Computed values

At the r²SCAN level, Lu<sub>2</sub>MnS<sub>4</sub> thiospinel shows a vibrational free energy (50 K) of 35 meV/atom, a vibrational free energy (100 K) of 31 meV/atom, a vibrational free energy (200 K) of 13 meV/atom, a vibrational free energy (298 K) of -15 meV/atom, a vibrational free energy (600 K) of -143 meV/atom and a vibrational free energy (1000 K) of -372 meV/atom.
At the r2SCAN+U level, double perovskite CaMnTi<sub>2</sub>O<sub>6</sub> (P4<sub>2</sub>mc) shows a vibrational free energy (50 K) of 65 meV/atom, a vibrational free energy (100 K) of 64 meV/atom, a vibrational free energy (200 K) of 56 meV/atom, a vibrational free energy (298 K) of 41 meV/atom, a vibrational free energy (600 K) of -43 meV/atom and a vibrational free energy (1000 K) of -209 meV/atom.
According to r²SCAN, defect chalcopyrite CdGa2S4 (I-4) has a vibrational free energy (50 K) of 39 meV/atom, a vibrational free energy (100 K) of 36 meV/atom, a vibrational free energy (200 K) of 19 meV/atom, a vibrational free energy (298 K) of -8 meV/atom, a vibrational free energy (600 K) of -130 meV/atom and a vibrational free energy (1000 K) of -352 meV/atom.
At the r2SCAN+rVV10 level, orthorhombic Cs<sub>2</sub>GaSb<sub>2</sub> (Pnma) shows a vibrational free energy (50 K) of 14 meV/atom, a vibrational free energy (100 K) of 3 meV/atom, a vibrational free energy (200 K) of -33 meV/atom, a vibrational free energy (298 K) of -81 meV/atom, a vibrational free energy (600 K) of -273 meV/atom and a vibrational free energy (1000 K) of -587 meV/atom.
According to r²SCAN, orthorhombic LiScGeO<sub>4</sub> (Pnma) has a vibrational free energy (50 K) of 71 meV/atom, a vibrational free energy (100 K) of 70 meV/atom, a vibrational free energy (200 K) of 62 meV/atom, a vibrational free energy (298 K) of 48 meV/atom, a vibrational free energy (600 K) of -33 meV/atom and a vibrational free energy (1000 K) of -194 meV/atom.
At the r2SCAN+rVV10 level, K4CdP2 (R-3m) shows a vibrational free energy (50 K) of 22 meV/atom, a vibrational free energy (100 K) of 16 meV/atom, a vibrational free energy (200 K) of -11 meV/atom, a vibrational free energy (298 K) of -49 meV/atom, a vibrational free energy (600 K) of -209 meV/atom and a vibrational free energy (1000 K) of -482 meV/atom.
According to r²SCAN, triclinic Sr<sub>2</sub>P<sub>2</sub>TeO<sub>9</sub> (P-1) has a vibrational free energy (50 K) of 80 meV/atom, a vibrational free energy (100 K) of 78 meV/atom, a vibrational free energy (200 K) of 68 meV/atom, a vibrational free energy (298 K) of 50 meV/atom, a vibrational free energy (600 K) of -36 meV/atom and a vibrational free energy (1000 K) of -203 meV/atom.
At the r²SCAN level, orthorhombic Zr<sub>3</sub>GeO (Cmcm) shows a vibrational free energy (50 K) of 40 meV/atom, a vibrational free energy (100 K) of 38 meV/atom, a vibrational free energy (200 K) of 24 meV/atom, a vibrational free energy (298 K) of 1 meV/atom, a vibrational free energy (600 K) of -113 meV/atom and a vibrational free energy (1000 K) of -323 meV/atom.
At the r²SCAN level, tetragonal NaZnAs (P4/nmm) shows a vibrational free energy (50 K) of 25 meV/atom, a vibrational free energy (100 K) of 21 meV/atom, a vibrational free energy (200 K) of -1 meV/atom, a vibrational free energy (298 K) of -34 meV/atom, a vibrational free energy (600 K) of -179 meV/atom and a vibrational free energy (1000 K) of -431 meV/atom.
According to r2SCAN+rVV10, rhombohedral AgGaTe<sub>2</sub> (R3m) has a vibrational free energy (50 K) of 18 meV/atom, a vibrational free energy (100 K) of 9 meV/atom, a vibrational free energy (200 K) of -22 meV/atom, a vibrational free energy (298 K) of -65 meV/atom, a vibrational free energy (600 K) of -241 meV/atom and a vibrational free energy (1000 K) of -534 meV/atom.
According to r²SCAN, LiNbO3-type PbZnO<sub>3</sub> has a vibrational free energy (50 K) of 55 meV/atom, a vibrational free energy (100 K) of 53 meV/atom, a vibrational free energy (200 K) of 41 meV/atom, a vibrational free energy (298 K) of 21 meV/atom, a vibrational free energy (600 K) of -78 meV/atom and a vibrational free energy (1000 K) of -267 meV/atom.
According to r²SCAN, cubic Cr<sub>4</sub>GeS<sub>8</sub> (F-43m) has a vibrational free energy (50 K) of 47 meV/atom, a vibrational free energy (100 K) of 45 meV/atom, a vibrational free energy (200 K) of 34 meV/atom, a vibrational free energy (298 K) of 13 meV/atom, a vibrational free energy (600 K) of -90 meV/atom and a vibrational free energy (1000 K) of -285 meV/atom.
According to r2SCAN+rVV10, monoclinic KDy<sub>2</sub>Cl<sub>7</sub> (P2<sub>1</sub>/c) has a vibrational free energy (50 K) of 27 meV/atom, a vibrational free energy (100 K) of 22 meV/atom, a vibrational free energy (200 K) of 0.0 meV/atom, a vibrational free energy (298 K) of -34 meV/atom, a vibrational free energy (600 K) of -180 meV/atom and a vibrational free energy (1000 K) of -433 meV/atom.
According to r²SCAN, cubic Am<sub>2</sub>Ge<sub>2</sub>O<sub>7</sub> (Fd-3m) has a vibrational free energy (50 K) of 64 meV/atom, a vibrational free energy (100 K) of 63 meV/atom, a vibrational free energy (200 K) of 54 meV/atom, a vibrational free energy (298 K) of 37 meV/atom, a vibrational free energy (600 K) of -50 meV/atom and a vibrational free energy (1000 K) of -222 meV/atom.
According to r2SCAN+rVV10, orthorhombic TiSnS<sub>3</sub> (Pnma) has a vibrational free energy (50 K) of 36 meV/atom, a vibrational free energy (100 K) of 32 meV/atom, a vibrational free energy (200 K) of 14 meV/atom, a vibrational free energy (298 K) of -14 meV/atom, a vibrational free energy (600 K) of -142 meV/atom and a vibrational free energy (1000 K) of -371 meV/atom.
At the r²SCAN level, rhombohedral Sr<sub>7</sub>CaPd<sub>2</sub>O<sub>12</sub> (R32) shows a vibrational free energy (50 K) of 53 meV/atom, a vibrational free energy (100 K) of 51 meV/atom, a vibrational free energy (200 K) of 40 meV/atom, a vibrational free energy (298 K) of 21 meV/atom, a vibrational free energy (600 K) of -78 meV/atom and a vibrational free energy (1000 K) of -266 meV/atom.
According to r²SCAN, monoclinic NaBaBO<sub>3</sub> (C2/m) has a vibrational free energy (50 K) of 77 meV/atom, a vibrational free energy (100 K) of 75 meV/atom, a vibrational free energy (200 K) of 63 meV/atom, a vibrational free energy (298 K) of 43 meV/atom, a vibrational free energy (600 K) of -51 meV/atom and a vibrational free energy (1000 K) of -228 meV/atom.
According to r2SCAN+rVV10, orthorhombic Cd<sub>3</sub>SeS<sub>2</sub> (Fdd2) has a vibrational free energy (50 K) of 28 meV/atom, a vibrational free energy (100 K) of 22 meV/atom, a vibrational free energy (200 K) of -2 meV/atom, a vibrational free energy (298 K) of -37 meV/atom, a vibrational free energy (600 K) of -187 meV/atom and a vibrational free energy (1000 K) of -446 meV/atom.
According to r2SCAN+rVV10, triclinic Al<sub>2</sub>Si<sub>4</sub>O<sub>10</sub>(O<sub>2</sub>) (P-1) has a vibrational free energy (50 K) of 101 meV/atom, a vibrational free energy (100 K) of 100 meV/atom, a vibrational free energy (200 K) of 96 meV/atom, a vibrational free energy (298 K) of 85 meV/atom, a vibrational free energy (600 K) of 25 meV/atom and a vibrational free energy (1000 K) of -105 meV/atom.
At the r²SCAN level, monoclinic Cu<sub>2</sub>CdGeSe<sub>3</sub>S (Cm) shows a vibrational free energy (50 K) of 28 meV/atom, a vibrational free energy (100 K) of 23 meV/atom, a vibrational free energy (200 K) of 0.0 meV/atom, a vibrational free energy (298 K) of -33 meV/atom, a vibrational free energy (600 K) of -178 meV/atom and a vibrational free energy (1000 K) of -430 meV/atom.
According to r²SCAN, monoclinic K<sub>2</sub>MoO<sub>3</sub>S (C2/m) has a vibrational free energy (50 K) of 51 meV/atom, a vibrational free energy (100 K) of 46 meV/atom, a vibrational free energy (200 K) of 28 meV/atom, a vibrational free energy (298 K) of 1 meV/atom, a vibrational free energy (600 K) of -122 meV/atom and a vibrational free energy (1000 K) of -341 meV/atom.
At the r²SCAN level, spinel Y<sub>2</sub>MgS<sub>4</sub> shows a vibrational free energy (50 K) of 38 meV/atom, a vibrational free energy (100 K) of 35 meV/atom, a vibrational free energy (200 K) of 20 meV/atom, a vibrational free energy (298 K) of -5 meV/atom, a vibrational free energy (600 K) of -123 meV/atom and a vibrational free energy (1000 K) of -339 meV/atom.
At the r2SCAN+rVV10 level, CeSe2Br2 (C2/m, monoclinic) shows a vibrational free energy (50 K) of 20 meV/atom, a vibrational free energy (100 K) of 13 meV/atom, a vibrational free energy (200 K) of -17 meV/atom, a vibrational free energy (298 K) of -57 meV/atom, a vibrational free energy (600 K) of -226 meV/atom and a vibrational free energy (1000 K) of -509 meV/atom.
According to r²SCAN, SnGe7 (P-43m) has a vibrational free energy (50 K) of 33 meV/atom, a vibrational free energy (100 K) of 29 meV/atom, a vibrational free energy (200 K) of 10 meV/atom, a vibrational free energy (298 K) of -19 meV/atom, a vibrational free energy (600 K) of -152 meV/atom and a vibrational free energy (1000 K) of -386 meV/atom.